First-principles data

| formula | case | method | remark | result |
|---|---|---|---|---|
| an O vacancy near the interface of amorphous Al2O3 on amorphous In3GaZn2O8 | 3.2 Å into the amorphous Al2O3 from interface 2, at a site bonded to 3 Al | DFT (r2SCAN) | one site in one model; one charge is only metastable; the same calculation in HSE06 missed its lab check | trap energy ET − EV for the +1/0 transition, with respect to the a-In3GaZn2O8 valence band 2.00 eV |
| regular O atom (as a self-trapping site) near the interface of amorphous HfO2 on amorphous In3GaZn2O8 | 5.3 Å into the amorphous HfO2 from interface 2, at a site bonded to 2 Hf | hybrid DFT (HSE06) | one site in one model; the glass itself may hold the carrier; the carrier is trapped on other atoms nearby; this method missed its lab check | trap energy ET − EV for the +1/0 transition, with respect to the a-In3GaZn2O8 valence band 0.68 eV; (+1/0) charge transition level below the CBM of amorphous In3GaZn2O8 1.58 eV; trap energy ET − EV for the +1/0 transition, with respect to the a-HfO2 valence band 0.59 eV; (+1/0) charge transition level below the CBM of amorphous HfO2 4.96 eV |